{"formula": "GaAl2NP2", "sg": "Cm", "xc": "r2SCAN", "V/N [Å^3/atom]": 17}
{"formula": "orthorhombic Cd3STe2", "sg": "No. 36", "xc": "SG4", "enthalpy of formation [eV per atom]": -0.4}
{"formula": "CdInNO", "sg": "Pmc21", "case": "on the lattice of ZnInNO", "xc": "PBEsol+U+D4", "calculated E_g [eV]": 0.0}
{"formula": "tetragonal LiAg2SbS4", "sg": "No. 82", "case": "+1% uniaxial strain along [110]", "xc": "DD-r2SCANH", "calculated minimum direct band gap [eV]": 2.298}